Calculations on vacancy-assisted Cu migration in hexagonal niobium diboride (NbB2) (P6/mmm) (replacing niobium, with a niobium-site vacancy as its partner) with r²SCAN yield a Bader charge on Cu at the saddle point of 0.25 e, a local magnetic moment on Cu in the transition state of 0.03 μ_B, a relaxation volume ΔV_rel at the transition state of 0.7 Å³, a shortest Cu–B separation in the transition-state geometry of 2.10 Å and a shortest Cu–Nb separation in the transition-state geometry of 2.61 Å.
With r²SCAN, we obtain for an O atom (bonded to 1 In, 1 Ga and 1 Zn; 2.62 Å from the defect) at an O vacancy holding two H (charge 0; as two H on metals; the missing O was bonded to 2 Ga and 1 Zn; nearest metals Ga at 1.9 Å, Zn at 1.9 Å, Ga at 2.2 Å, Ga at 2.8 Å and In at 3.6 Å) in a-InGaZnO (In:Ga:Zn = 2:1:1) (remark: not checked against measurements; a learned potential made the glass; includes a lasting rearrangement of the glass; with the core hole its sign may differ) an initial-state contribution to the O 1s binding energy shift from the average over O atoms in the defect-free film of -0.03 eV and an initial-state O 1s core-level shift (CLS) from the same atom's binding energy in the pristine structure of 0.00 eV.
Calculations on tetragonal Nb7BaO9 (P4/mmm) (geometry optimized at the r²SCAN level) with HSE06 yield an areal ballistic conductance for transport normal to the (001) plane of 0.0868 ×10¹⁵ S/m², an areal ballistic conductance for transport normal to the (100) plane of 0.275 ×10¹⁵ S/m², an areal ballistic conductance for transport normal to the (110) plane of 0.264 ×10¹⁵ S/m², an areal ballistic conductance for transport normal to the (101) plane of 0.261 ×10¹⁵ S/m² and an areal ballistic conductance for transport normal to the (111) plane of 0.259 ×10¹⁵ S/m².
With PBE0-D3(BJ)//ωB97X-D3(BJ), we obtain for the gas-phase dissociative ionization e⁻ + In(NHMe)3 → In(NHMe)2⁺ + NHMe + 2 e⁻ (remark: not checked against measurements) a thermochemical onset at 0 K of 8.94 eV.
Calculations on AlClF2 on Al-terminated Al3Ti(110) with optB88-vdW//rev-vdW-DF2 (remark: the same calculation in rev-vdW-DF2 missed its lab check) yield an adsorption energy ΔE_ads (exothermic negative) of -2.21 eV and an E_f (vs. Al(s), HCl(g), HF(g), H2(g)) of -6.02 eV.
Calculations on a Hf vacancy defect in polar orthorhombic hafnium(IV) oxide (Pca21) (charge -1, spin 1/2, about C1 symmetry, nucleus: Hf with 7 O at 1.98 to 2.27 Å, 4.59 Å from the atom with the most spin) with r²SCAN on HSE06 geometries (remark: the state is in doubt; the electron may be partly the host's own; the isotropic part lacks core polarization) yield an isotropic hyperfine coupling constant of ¹⁷⁷Hf of -0.36 MHz and a ¹⁷⁷Hf anisotropic hyperfine parameter b (A∥ = a + 2b) of 0.91 MHz.
With PBEsol + defect scattering theory, we obtain for Li on Ta's site in Ta (Im-3m) a residual resistivity per atomic percent in the dilute limit of 4.39 μΩ cm per at.%.
With r²SCAN, we obtain for an In atom (bonded to 6 O; 3.55 Å from the defect) at an O vacancy holding two H (charge 0; as two H on metals; the missing O was bonded to 1 In, 1 Ga and 1 Zn; nearest metals Ga at 2.0 Å, Zn at 2.2 Å, In at 2.2 Å, Ga at 3.0 Å and Zn at 3.7 Å) in low-density amorphous structure of InGaZnO4 at 4.75 grams per cubic centimetre (remark: such values missed their lab check, which had only other elements; a learned potential made the glass) a C_Q (e²qQ/h) of ¹¹⁵In of -185 MHz and a η (EFG) of 0.76.
With r²SCAN-D4//rev-vdW-DF2, we obtain for solid Hf(C12H26N2O2)(OiPr)2 (C12H26N2O2 has SMILES CN(CCN(C)CC(C)(C)[O-])CC(C)(C)[O-]) (molecular solid in P-1, primitive cell of 2 formula units, assumed to pack like the corresponding titanium compound) (remark: the same calculation in rev-vdW-DF2 missed its lab check on differences between like compounds) a static sublimation energy without vibrational contributions of 108.7 kJ/mol, a Δ_subH at 298 K (approximated by static Δ_subE − 2RT) of 103.8 kJ/mol and a dispersion component (D4) of the static energy of sublimation of 74.9 kJ/mol.
Calculations on an unsupported (110) slab of rutile TiO2 (space group P42/mnm) containing 4 cation layers (2×1 slab, 2 NH replacing as many O per surface per 38 Å² cell) with r²SCAN+rVV10 (remark: not checked against measurements) yield a mean effective coordination number CN_eff for cation plane 1 from the top surface and its counterpart from the bottom surface of 5.1 and a mean effective coordination number CN_eff for cation plane 2 from the top surface and its counterpart from the bottom surface of 5.8.
With rev-vdW-DF2, we obtain for Co(CH3C(O)CHC(CH2)O)(acac) adsorbed on Al/Co-terminated CoAl(110) (acac: acetylacetonate) (remark: the program warned about an electronic state) a longest Co–O bond in the adsorbed species of 1.94 Å and a longest C–O bond in the adsorbed species of 1.41 Å.
With r²SCAN+rVV10, we obtain for the reaction Hf(NMe2)4 → C8H23HfN4* + H* (by C-H scission; Hf(NMe2)4 = tetrakis(dimethylamido)hafnium) at a full inhibitor layer of hexamethyldisilazane (bound by SiMe3(NHSiMe3) → Si2C6H18N* + ½ H2; 2.0 per nm²) on bare W(110) surface (1.48 nm² supercell) (remark: not checked against measurements; an unconfirmed saddle; the inhibitors move aside, over an unknown barrier) a ΔE‡ relative to the separated reactants of 0.74 eV, an activation energy Ea referenced to the adsorbed state of 1.41 eV and a ΔE‡ shift of the TS level by the inhibitor (inhibited − uninhibited, best site on each) of 4.36 eV.
With r²SCAN+rVV10, we obtain for Mo single atom on defective free-standing 1H-WSe2 monolayer with a four-atom vacancy (1 W + 3 neighbouring Se) cut from the upper side (at the global minimum of the potential energy surface) an out-of-plane position relative to the sheet centre plane of -0.13 Å, a Bader charge of Mo of 0.71 e, a site-projected moment of Mo (Hirshfeld scheme) of 0.00 μ_B, a total magnetic moment of 0 μ_B, a minimum Mo–Se separation of 2.48 Å and a minimum Mo–W separation of 3.14 Å.
With scalar-relativistic LDA, we obtain for an isolated Ni⁰–Nb⁰ atom pair (state: lowest found, energy reference: free atoms) (remark: not checked against measurements) an interatomic potential energy U(r) at r = 0.25 Å of 11573.7 eV, an interatomic potential energy U(r) at r = 0.3 Å of 7445.3 eV, an interatomic potential energy U(r) at r = 0.35 Å of 4978.5 eV, an interatomic potential energy U(r) at r = 0.4 Å of 3465.9 eV, an interatomic potential energy U(r) at r = 0.45 Å of 2466.0 eV and an interatomic potential energy U(r) at r = 0.5 Å of 1799.2 eV.
Calculations on gaseous ZnEt(NiPr2) (name: (diisopropylamido)(ethyl)zinc) with B2GP-PLYP-D3(BJ)//ωB97X-D3(BJ) (remark: not checked against measurements; the ion is at best metastable) yield an electron affinity E(optimized neutral) − E(optimized anion) of -0.47 eV and a VDE of the anion of 0.31 eV.
Calculations on the gas-phase reaction YCp2(SiMe3) → YCp2 + SiMe3 with a collision-limit estimate on r²SCAN-D4//PBE0-D3(BJ) (remark: not checked against measurements) yield an upper bound on log10(k∞/s⁻¹) at 200 °C of -6.1, an upper bound on log10(k∞/s⁻¹) at 300 °C of -1.7 and an upper bound on log10(k∞/s⁻¹) at 400 °C of 1.4.
Calculations on a Cr substitutional on Ge in α-germanium(II) telluride with DD-RSH-CAM (remark: spin-orbit coupling matters here, and is left out; less sure for a partly filled d or f shell; a charge may not be stable; this method missed its lab check) yield a transition level ε(0/-) measured from the VBM of 0.52 eV and a transition level ε(0/-) measured down from the CBM of 0.02 eV.
Calculations on the reaction [Co(HO2)(H2O)5]²⁺ + HO2⁻ ⇌ [Co(H2O2)(O2)(H2O)4]⁺ + H2O in aqueous solution (ligand, in any protonation state: peroxide) with ωB97M-V/SMD//B3LYP-D4 with 12 explicit outer waters (remark: this method missed its lab check; the method's mean absolute error on like measurements is 1.8 log units; a ligand is largely a radical, so the oxidation state is only formal) yield a decadic logarithm of the complexation constant at 25 °C of 10.2 and a standard reaction Gibbs energy at 25 °C of -58.2 kJ/mol.
With r²SCAN+rVV10, we obtain for SiH2(NHtBu)2 adsorbed on Mo(110), with half a layer of O in threefold hollows (2×1) (not dissociated, surface concentration 0.55E14 cm-2) (remark: at best metastable, as a reacted form is lower in r2SCAN+rVV10) a shortest adsorbate–surface H–Mo distance of 1.92 Å, a shortest N-H···O hydrogen bond length, from adsorbate H to acceptor O of 1.96 Å, a largest change in silicon-hydrogen bond length on adsorption of 0.096 Å, a largest change in carbon-nitrogen bond length on adsorption of 0.040 Å and a largest change in silicon-nitrogen bond length on adsorption of -0.022 Å.
Calculations on layered hexagonal (held flat) GaN with Sc on 41.7% of the cation sites (clamped to the wurtzite phase's (0001) plane at -1% biaxial strain, one quasi-random Ga28Sc20N48 cell) with r²SCAN+rVV10 yield an average effective coordination number of Ga of 3.1, an average first-shell bond length of Ga of 1.860 Å, an average effective coordination number of Sc of 3.9, an average first-shell bond length of Sc of 2.032 Å, an average effective coordination number of N of 3.2 and an average first-shell bond length of N of 1.916 Å.
Calculations on an isolated Li⁰–Ba⁰ atom pair (best candidate found for the electronic ground state) with scalar-relativistic r²SCAN yield a splitting between the two lowest-energy electron configurations found (R = 0.1 Å) of 0.01 eV, a splitting between the two lowest-energy electron configurations found (R = 0.4 Å) of 0.51 eV, a splitting between the two lowest-energy electron configurations found (R = 0.45 Å) of 0.27 eV, a splitting between the two lowest-energy electron configurations found (R = 0.5 Å) of 0.07 eV, a splitting between the two lowest-energy electron configurations found (R = 0.6 Å) of 0.49 eV and a splitting between the two lowest-energy electron configurations found (R = 1.2 Å) of 0.98 eV.
With r²SCAN+rVV10, we obtain for a vacancy of Li at the 180° domain wall on (11-20) in R3c LiNbO3 (Y-type domain wall, defect charge -1, position (0.25, 0.25, 0.25) referred to the paraelectric parent's rhombohedral cell, one defect per 82 Å² in the wall plane) (remark: not checked against measurements) a barrier to domain-wall motion in the defect-free reference, same wall area of 0.212 eV.
With r²SCAN, we obtain for an O atom (bonded to 3 In and 1 Zn; 3.03 Å from the defect) at an O vacancy holding one H (charge -1; as H on metal; the missing O was bonded to 3 In; nearest metals In at 1.8 Å, In at 2.0 Å, In at 2.5 Å, Zn at 2.6 Å and In at 3.6 Å) in a-InGaZnO (In:Ga:Zn = 3:1:1) (remark: not checked against measurements; a learned potential made the glass; metals trap two of the electrons, and in HSE06 such forms are almost never as stable as charge +1; without the cell's charged background, about 0.2 eV higher per unit of positive charge; with the core hole its sign may differ) an initial-state contribution to the O 1s binding energy shift from the average over O atoms in the defect-free film of -0.73 eV and an initial-state O 1s core-level shift (CLS) from the same atom's binding energy in the pristine structure of 0.00 eV.
With B3LYP-D4/C-PCM with no outer waters, we obtain for [Cu(NO2)(H2O)3] in water (roughly tetrahedral, singlet, ligand bound by 1 N; ligand, in any protonation state: nitrite) a Cu–N bond distance to the ligand of 1.944 Å, a r_min(Cu–O_water) of 2.098 Å and a longest Cu–OH2 bond length of 2.495 Å.
Calculations on the reaction H* + H* → H2(g) (recombinative desorption) at two neighbouring top atoms (Al-H and Ga-H) on H-covered GaN(0001) (H on three top atoms in four, 1.05 nm² cell) with rev-vdW-DF2//r²SCAN+rVV10 (remark: r2SCAN+rVV10 missed its lab check on barriers) yield an activation energy Ea of 1.77 eV, a barrier for the back reaction of the adsorbed products of 0.02 eV and an overall kinetic barrier for reaction and desorption (largest cumulative climb between any state and a later one) of 1.98 eV.
With B2GP-PLYP-D3(BJ)//ωB97X-D3(BJ), we obtain for the unimolecular decomposition of RuI2(CO)4(g) to RuI(CO)4(g) and I(g) (remark: not checked against measurements) an energy required to break the bond at T = 0 K of 2.25 eV.
With ωB97X-D3(BJ), we obtain for the gas-phase reaction HfCl4 + SiH(OSiH3)3 → HfHCl3 + SiCl(OSiH3)3 (second reactant: a molecular model of a hydride; surface modeled: silica) (remark: another of the model's groups binds in the highest saddle, which may lie too low) an activation entropy ΔS‡ at 298 K and 1 bar for the singlet pathway from isolated reactants of -203.8 J/(mol K) and a zero-point energy correction to the activation enthalpy from separated reactants (singlet pathway) of 6.3 kJ/mol.
Calculations on the model's 4 Mo atoms bonded to eight Mo and one O in the electrode in a stack of amorphous SiO2 between Mo(110) electrodes with 1.8 more O per nm² with PBEsol on r²SCAN geometries (remark: atoms' shifts narrowly missed their lab check; one small model of the interface; the stack has a lower, rebuilt form) yield an average Mo 3d core-level shift in the initial-state approximation, relative to the mean binding energy inside the electrode of 0.00 eV, a minimum initial-state contribution to the Mo 3d binding-energy shift, measured from the mean line inside the electrode of -0.07 eV and a max. initial-state Mo 3d BE shift vs. the mean BE inside the electrode of 0.08 eV.
Calculations on an O atom (neighbours Zn at 1.96 Å (which has 4 O), In at 2.08 Å (5 O), In at 2.11 Å (5 O); 2.92 Å from the defect) at an O vacancy (charge +1; the missing O was bonded to 3 In; nearest metals In at 1.5 Å, In at 1.9 Å, In at 3.4 Å, Zn at 3.5 Å and In at 3.5 Å) in non-crystalline In-Zn oxide of metal composition In:Zn = 2:1 with HSE06 on r²SCAN geometries (remark: a learned potential made the glass; it may ionize in a larger cell; this form is never the stable one in HSE06) yield a s-orbital spin population in the atom's PAW sphere of 0.003 electrons and a p-orbital spin population in the atom's PAW sphere of 0.032 electrons.
Calculations on a 5-layer stack of WS2 in AbA CaC AbA CaC AbA stacking (sites lettered from the bottom, anions in capitals) with rev-vdW-DF2 with spin-orbit coupling (remark: not checked against measurements) yield an average electrostatic potential at the atoms of layer 2 relative to those of layer 1 (layers numbered from the bottom) of 67.9 mV, an average electrostatic potential at the atoms of layer 3 relative to those of layer 2 (layers numbered from the bottom) of -59.1 mV, an average electrostatic potential at the atoms of layer 4 relative to those of layer 3 (layers numbered from the bottom) of 59.1 mV and an average electrostatic potential at the atoms of layer 5 relative to those of layer 4 (layers numbered from the bottom) of -67.9 mV.
Calculations on the third transition state in the aqueous cleavage of the Si-N bond of Si(OH)3-NH2 (a cluster model of silicon nitride) by F⁻ (4 further explicit waters, etchant at 1 mol/L, associative path; at this point: H transfer) with ωB97M-V/SMD//B3LYP-D4 yield a Si-N Wiberg bond order (bond to the leaving group) of 0.39, an IAO net charge q(Si) of the central atom of 1.89 e and an IAO charge on the leaving N of -0.77 e.
With harmonic transition-state theory on RPBE//rev-vdW-DF2, we obtain for the reaction Sc(N(CH3)2)3* + H* → Sc(N(CH3)2)2* + HN(CH3)2* on Al/Sc-terminated Al3Sc(111) (remark: the saddle is only one stage's, and another may be higher; DFT didn't follow the whole path) a log10 of the forward rate coefficient in s⁻¹ per surface site at 200 °C, for unit coverages of the reactants of 4.0, a log10 of the forward rate coefficient in s⁻¹ per surface site at 300 °C, for unit coverages of the reactants of 5.7, a log10 of the forward rate coefficient in s⁻¹ per surface site at 400 °C, for unit coverages of the reactants of 7.0 and a lg(k_rev/s⁻¹) at 300 °C, site-normalised, unit coverages of 7.0.